Calculations on intermetallic Ba2Ag3AuGa4 (P-4m2) with r²SCAN yield a mean Bader charge on barium atoms of 1.29 e, a mean Bader charge on silver atoms of -0.58 e, a mean Bader charge on gold atoms of -0.94 e and a mean Bader charge on gallium atoms of 0.02 e.